formula  system  theory  remark  result
amorphous HfO2 with 6.7 OH per nm²  reaction Hf(NMe2)4 → HfC8H24N4(H)* (in which the surface's O-H bond parts, with what it took from the surface in brackets; Hf(NMe2)4 = tetrakis(dimethylamido)hafnium) at a full inhibitor layer of pinacolborane (bound by HBpin + H* → BC6H12O2* + H2; 3.3 per nm²), 1.19 nm² cell  HSE06-D3(BJ)//r2SCAN+rVV10  not checked against measurements; one patch of a glass that a learned potential made  reaction energy (from the separated reactants to the adsorbed products) 1.66 eV
bare WC(0001), ending in W  reaction HfCp(NMe2)3 → Hf(NMe2)3* + C5H5* (HfCp(NMe2)3 = (cyclopentadienyl)tris(dimethylamido)hafnium), 0.88 nm² cell, gas at 10 Pa  transition-state theory on optB88-vdW//r2SCAN+rVV10  r2SCAN+rVV10 missed its lab check on sticking probabilities; a higher saddle may lie on the way; crowded by its periodic images; with estimated vibrations  log10 of the rate constant of the reaction from the adsorbed state in s⁻¹ (250 °C) -2.1
Co(0001) (clean surface)  reaction Ru(EtCp)(NC4H4) → C11H12NRu* + H* (by C-H scission; Ru(EtCp)(NC4H4) = (ethylcyclopentadienyl)(pyrrolyl)ruthenium), 0.84 nm² surface unit cell, gas-phase pressure of 10 Pa  transition-state theory on rev-vdW-DF2//r2SCAN+rVV10  this method missed its lab check on sticking probabilities; a higher saddle may lie on the way; assumes that the H is carried off; crowded by its periodic images; the adsorbed molecule has a nearly broken bond  log10 of the net rate per site in s⁻¹, ignoring competing reactions (150 °C) -0.7; log10 of the net rate per site in s⁻¹, ignoring competing reactions (250 °C) 1.9; log10 of the net rate per site in s⁻¹, ignoring competing reactions (350 °C) 3.6
W(110) (clean surface)  reaction C7H18NSi* + H2O → SiMe3(NEt2) + OH* at a full inhibitor layer of (diethylamino)trimethylsilane (bound by SiMe3(NEt2) → SiC7H18N* + ½ H2; 2.0 per nm²), 1.48 nm² supercell  optB88-vdW//r2SCAN+rVV10  r2SCAN+rVV10 missed its lab check on layers' densities and losses  activation barrier (from the adsorbed state) 0.83 eV; transition-state energy (relative to the separated reactants) 0.58 eV; reaction energy (from the separated reactants to the adsorbed products) -1.14 eV; reaction energy (from the separated reactants to the separated products) -0.09 eV; reaction energy (from the separated reactants to the separated products, with the surface annealed) -0.16 eV; desorption energy of the gaseous product 1.05 eV
Ru(0001) (clean surface)  reaction [C2H5S2]* + Ru(tmm)(CO)3 → [C2H5S2]Ru(tmm)(CO)2* + CO (Ru(tmm)(CO)3 = tricarbonyl(trimethylenemethane)ruthenium) at a full inhibitor layer of 1,2-ethanedithiol (bound by ethanedithiol → C2H5S2* + ½ H2; 3.2 per nm²), 1.57 nm² supercell  rev-vdW-DF2//r2SCAN+rVV10  not checked against measurements; a spectator ligand has slipped on or left its metal  reaction energy (from the separated reactants to the adsorbed products) -0.63 eV
(101) face of α-cristobalite (SiO2) bearing 4.9 single silanol groups per square nanometer  reaction Ru(tmm)(CO)3 → Ru(tmm)(CO)2* + CO (Ru(tmm)(CO)3 = tricarbonyl(trimethylenemethane)ruthenium), 1.63 nm² surface unit cell, gas-phase pressure of 10 Pa  transition-state theory on r2SCAN+rVV10  this method missed its lab check on sticking probabilities; a lower path may exist  Arrhenius activation energy of the reaction from the adsorbed state (250 °C) 1.68 eV; log10 of the prefactor of the reaction from the adsorbed state in s⁻¹ (250 °C) 12.8; log10 of the rate constant of the reaction from the adsorbed state in s⁻¹ (250 °C) -3.4; log10 of the reverse rate constant in s⁻¹ (250 °C) 10.2; log10 of the reaction probability per collision (250 °C) -15.5
a-Si3N4 surface bearing 4.3 NH2 groups and 4.3 NH groups per nm²  reaction [C8H17O3P]H* + HfCl4 → [C8H17O3P]HfCl3* + HCl at a full inhibitor layer of octylphosphonic acid (bound by OctPO3H2 + NH2* → PC8H18O3* + NH3; 4.3 per nm²), 1.16 nm² supercell  optB88-vdW//r2SCAN+rVV10  not checked against measurements; from a constrained structure, not a true saddle; its edge-sharing tetrahedra may be unusually reactive; one patch of a glass that a learned potential made; the slab has a lower form; the top may be a constrained point on the way into the layer  transition-state energy (relative to the separated reactants) 1.19 eV
Cu(100) (clean surface)  reaction Ru(tmm)(CO)3 → C7H5O3Ru* + H* (by C-H scission; Ru(tmm)(CO)3 = tricarbonyl(trimethylenemethane)ruthenium), 1.01 nm² supercell  optB88-vdW//r2SCAN+rVV10  not checked against measurements  reaction energy (from the separated reactants to the adsorbed products) 0.01 eV
O-Ru(dmpd)*-decorated amorphous Ta2O5 (4.7 OH per nm²), made by O-H* + Ru(dmpd)2 → O-Ru(dmpd)* + Hdmpd  reaction Ru(dmpd)* + H2 → RuH* + Hdmpd, 1.27 nm² surface unit cell, gas-phase pressure of 10 Pa  transition-state theory on rev-vdW-DF2//r2SCAN+rVV10  not checked against measurements; one patch of a glass that a learned potential made; the precursor's own reaction is doubtful; the reference surface relaxed to a lower form; the slab has a lower form  Arrhenius activation energy of desorption of the gaseous product (250 °C) 3.02 eV; log10 of the rate constant of desorption of the gaseous product in s⁻¹ (250 °C) -8.9
Mo(110) (clean surface)  H2 adsorbed on a full inhibitor layer of trimethylamine (bound by NMe3 → C3H8N* + ½ H2; 3.3 per nm²), 1.54 nm² supercell  rev-vdW-DF2//r2SCAN+rVV10  r2SCAN+rVV10 missed its lab check on layers' densities and losses  molecular adsorption energy (negative if bound) -0.11 eV
amorphous MoO3 with 4.1 OH/nm² (model of the native oxide on Mo)  reaction O-H* + HfCl4 → O-HfCl3* + HCl at a full inhibitor layer of pyridine (bound by pyridine → C5H4N* + H*; 2.0 per nm²), 1.46 nm² supercell  HSE06-D3(BJ)//r2SCAN+rVV10  not checked against measurements; a structure isn't fully relaxed; one patch of a glass that a learned potential made  reaction energy (from the separated reactants to the adsorbed products) -1.01 eV
pristine (100) surface of TiN  bis(ethylcyclopentadienyl)ruthenium adsorbed on a full inhibitor layer of acetone (bound by acetone → C3H5O* + ½ H2; 3.4 per nm²), 1.78 nm² surface unit cell, gas-phase pressure of 10 Pa  transition-state theory on optB88-vdW//r2SCAN+rVV10  not checked against measurements; with estimated vibrations  log10 of the equilibrium fractional coverage by the intact molecule, ignoring reactions (250 °C) -6.7
Co(0001) (clean) vs. a-SiO2 (4.1 OH nm⁻²)  initial uptake of tricarbonyl(1,3-cyclohexadiene)ruthenium with no inhibitor, 10 Pa precursor partial pressure  transition-state theory on optB88-vdW//r2SCAN+rVV10 (no better than guessing on published processes)  r2SCAN+rVV10 missed its lab check on sticking probabilities; first steps on ideal surfaces, not a film's selectivity; one patch of a glass that a learned potential made; the limits are for a further step that takes 1 s or no time; the slab has a lower form; this approach missed its lab check on selectivity; uptake on Co(0001) may be too high; uptake on SiO2 may be too low  lower limit of log10 of the uptake rate on Co(0001) over that on SiO2 (150 °C) 1.5; lower limit of log10 of the uptake rate on Co(0001) over that on SiO2 (250 °C) 2.3; lower limit of log10 of the uptake rate on Co(0001) over that on SiO2 (350 °C) 2.8; upper limit of log10 of the uptake rate on Co(0001) over that on SiO2 (150 °C) 10.0; upper limit of log10 of the uptake rate on Co(0001) over that on SiO2 (250 °C) 10.7; upper limit of log10 of the uptake rate on Co(0001) over that on SiO2 (350 °C) 9.7
Si0.5Ge0.5(100) carrying OH on the Si and H on the Ge of each dimer, alternately on either side of the row  MoO2Cl2 adsorbed on a full inhibitor layer of (dimethylamino)trimethylsilane (bound by SiMe3(NMe2) + H* → SiC3H9* + C2H7N; 3.3 per nm²), less one molecule per cell,, 1.22 nm² supercell  transition-state theory on optB88-vdW//r2SCAN+rVV10  not checked against measurements; one random arrangement of the alloy; with estimated vibrations  Arrhenius activation energy of molecular desorption (400 °C) 0.87 eV; log10 of the rate constant of molecular desorption in s⁻¹ (250 °C) 9.5; log10 of the rate constant of molecular desorption in s⁻¹ (400 °C) 11.4; log10 of the rate constant of molecular desorption in s⁻¹ (550 °C) 12.6
w-CoO(0001) with a bridging OH density of 5.7 × 10¹⁴ cm⁻² (Co native oxide model)  reaction O-H* + Hf(NMe2)4 → O-Hf(NMe2)3* + HNMe2 (Hf(NMe2)4 = tetrakis(dimethylamido)hafnium) at a full inhibitor layer of butylphosphonic acid (bound by BuPO3H2 → PC4H10O3* + H*; 2.8 per nm²), less one molecule per cell,, 1.40 nm² surface unit cell, gas-phase pressure of 10 Pa  transition-state theory on HSE06-D3(BJ)//r2SCAN+rVV10  not checked against measurements; a product has no bond to the surface, and might desorb; from a constrained structure, not a true saddle; the true top may be higher; with estimated vibrations  log10 of the reverse rate constant in s⁻¹ (250 °C) 4.1
amorphous Al2O3 with 7.2 OH/nm²  reaction Si2H6 → SiH2(SiH3)* + H* (with one of the surface's OH pulled off it and onto the Si, so that the unit has no bond to the surface), 1.11 nm² supercell  r2SCAN+rVV10  a product has no bond to the surface, and might desorb; one patch of a glass that a learned potential made; the slab has a lower form  length of the new Si-O bond in the product 1.67 Å; length of the new H-Al bond in the product 1.60 Å
amorphous TiO2 with 4.1 OH per nm² after the reaction O-H* + Ru(EtCp)(NC4H4) → O-Ru(EtCp)* + pyrrole  reaction Ru(EtCp)* + H2 → RuH(EtCp)* + H* (with that H on an atom that held the fragment), 1.46 nm² supercell  r2SCAN+rVV10  not checked against measurements; one patch of a glass that a learned potential made; the path runs on past a lower product  reaction energy (from the separated reactants to the adsorbed products) 0.77 eV
Ir(111) (clean surface)  reaction HfCl4 → HfCl3* + Cl* at a full inhibitor layer of butanethiol (bound by BuSH → C4H9S* + ½ H2; 5.7 per nm²), less one molecule per cell,, 1.59 nm² supercell  rev-vdW-DF2//r2SCAN+rVV10  not checked against measurements  transition-state energy (relative to the separated reactants) 0.60 eV; activation barrier (from the adsorbed state) 1.24 eV; shift of the transition-state energy by the inhibitor (inhibited less uninhibited surface, each at its best site) 1.91 eV; reaction energy (from the separated reactants to the adsorbed products) -0.25 eV
Cu2O(100) with 5.6 bridging OH per nm² (a model of copper's native oxide)  reaction O-[C6H11]* + Ru(EtCp)2 → O-Ru(EtCp)* + [C6H11]EtCp (Ru(EtCp)2 = bis(ethylcyclopentadienyl)ruthenium) at a full inhibitor layer of 3-hexyne (bound by hexyne + H* → C6H11*; 2.8 per nm²), less one molecule per cell,, 1.43 nm² cell  optB88-vdW//r2SCAN+rVV10  not checked against measurements; from a constrained structure, not a true saddle  transition-state energy (relative to the separated reactants) 2.62 eV; activation barrier (from the adsorbed state) 3.94 eV
bare cubic TaN(100), distorted  trimethoxy(propyl)silane adsorbed, 1.54 nm² cell  transition-state theory on r2SCAN+rVV10  not checked against measurements; a structure isn't fully relaxed; the ideal slab's distortion is peculiar to this cell  Arrhenius activation energy of molecular desorption (250 °C) 3.17 eV; log10 of the prefactor of molecular desorption in s⁻¹ (250 °C) 21.8; log10 of the rate constant of molecular desorption in s⁻¹ (150 °C) -16.0; log10 of the rate constant of molecular desorption in s⁻¹ (250 °C) -8.7; log10 of the rate constant of molecular desorption in s⁻¹ (350 °C) -3.8; log10 of the rate constant of molecular desorption in s⁻¹ (450 °C) -0.3
Pt(111) (clean surface)  HfCl4 adsorbed on a full inhibitor layer of butylphosphonic acid (bound by BuPO3H2 → PC4H10O3* + ½ H2; 4.8 per nm²), 1.67 nm² supercell  rev-vdW-DF2//r2SCAN+rVV10  not checked against measurements; includes a rearrangement of the surface  molecular adsorption energy (negative if bound) -0.72 eV
bare Si-Co-Si-terminated CoSi2(111) surface  tricarbonyl(trimethylenemethane)ruthenium adsorbed on a full inhibitor layer of aniline (bound by aniline → C6H6N* + H*; 3.6 per nm²), 1.10 nm² supercell  transition-state theory on rev-vdW-DF2//r2SCAN+rVV10  not checked against measurements; with estimated vibrations  log10 of the rate constant of molecular desorption in s⁻¹ (150 °C) 12.7
disordered RuO2 layer on Ru(0001), with 3.8 OH per nm² (a model of ruthenium's native oxide)  H2O adsorbed on a full inhibitor layer of (dimethylamino)trimethylsilane (bound by SiMe3(NMe2) + H* → SiC3H9* + C2H7N; 2.5 per nm²), 1.57 nm² cell  transition-state theory on optB88-vdW//r2SCAN+rVV10  r2SCAN+rVV10 missed its lab check on layers' densities and losses; its electronic state is in doubt; one patch of a glass that a learned potential made  Arrhenius activation energy of molecular desorption (250 °C) 0.70 eV; log10 of the rate constant of molecular desorption in s⁻¹ (150 °C) 8.9; log10 of the rate constant of molecular desorption in s⁻¹ (250 °C) 10.5; log10 of the rate constant of molecular desorption in s⁻¹ (350 °C) 11.5; log10 of the rate constant of molecular desorption in s⁻¹ (450 °C) 12.3
4H-SiC(0001), with one OH on each top Si atom  tetrakis(tert-butoxo)hafnium adsorbed, 1.80 nm² cell  r2SCAN+rVV10  not checked against measurements; on the hexagonally stacked one of this polytype's two terraces  molecular adsorption energy (negative if bound) -0.88 eV
bare Rh(111)  MoCl5 adsorbed on a full inhibitor layer of aniline (bound by aniline → C6H6N* + ½ H2; 3.0 per nm²), less one molecule per cell,, 0.99 nm² cell  r2SCAN+rVV10  r2SCAN+rVV10's magnetism here may be an artefact  shortest distance from the molecule's Mo to an inhibitor's N 2.26 Å; shortest distance from the molecule's Cl to the surface's Rh 2.37 Å; height of the precursor's Mo above the undisturbed layer's top heavy atom 1.5 Å; net Bader charge of the adsorbed molecule -0.88 e
Si(100)-(2×1), with one OH and one H on each dimer, and every OH on the same side of the row  reaction Si-H* + MoCl5 → Si-Cl* + MoHCl4, 1.18 nm² cell  r2SCAN+rVV10  -  Si-Cl distance at the transition state (a bond that the reaction forms) 2.36 Å; Mo-H distance at the transition state (a bond that the reaction forms) 1.85 Å; Si-H distance at the transition state (a bond that the reaction breaks) 1.64 Å; lower bound on the transition state's imaginary frequency 45 cm-1